ZnInGaO4 in R3m, Ag on Ga's site, ordered model, neutral
functional: r²SCAN
on-site spring constant k_min of silver in the most compliant direction: 12.9 eV/Å²
intermediate principal value of the onsite force-constant tensor Φii of the silver atom: 12.9 eV/Å²
on-site force constant of Ag along the stiffest direction: 30.5 eV/Å²